Calculated properties

compound & symmetry & functional & result \\
\hline
Ba₃CaSb₂O₉ & C2/c, monoclinic & r2SCAN & electron effective mass at 20° from the c axis 0.42 m_e; conduction-band effective mass along b 0.50 m_e; electron effective mass m* along a direction tilted 20° from the reciprocal axis a* 0.52 m_e \\
Tl₂PtTe₃O₁₂ & R-3m, rhombohedral & r²SCAN shifted to the HSE06 gap & real part of the refractive index at 589 nm with the electric field perpendicular to c 2.19; refractive index n_c at 589 nm 2.24 \\
Sc5CoNi4 & P4/mmm & r2SCAN & net spin moment 0.00 Bohr magnetons per atom \\
YMgAlGe₂ & P3m1, trigonal & r2SCAN & optical absorption per unit volume of a small spherical particle in water between 400 and 700 nm 8.9 μm²/μm³; optical absorption per unit volume of a small spherical particle in water between 700 and 1350 nm 2.9 μm²/μm³ \\
ordered AgTe₀.₅S₀.₅ & P1, triclinic & r²SCAN+rVV10 & Ag 4d electron count per atom (filled states) 9.8; normalized first moment of the occupied Ag 4d projected density of states about the VBM -4.19 eV; Te 5s electron count per atom (filled states) 1.9; normalized first moment of the occupied Te 5s projected density of states about the VBM -11.47 eV; Te 5p electron count per atom (filled states) 4.2; normalized first moment of the occupied Te 5p projected density of states about the VBM -3.26 eV \\
MgRuSn₂ & Cmcm, orthorhombic & r2SCAN & DOS at the Fermi level 0.24 per eV per atom \\
Cs₃HgI₃ & R-3, rhombohedral & r²SCAN+rVV10 & d_NN(Cs–I) 3.74 Å; d_NN(Cs–Hg) 4.19 Å \\
CaTiW(PO4)3 & Cc & r²SCAN+U & effective density of states for holes at T = 300 K 5.5e+20 cm^-3; E(VB) − E(VB−1) in the spin channel of the valence-band maximum 0.00 eV; depth of the opposite-spin valence-band top below the VBM 0.97 eV \\